{"formula": "AcCdInO4", "sg": "Pnma", "xc": "DFT-r2SCAN", "energy of formation [eV/atom]": -2.27}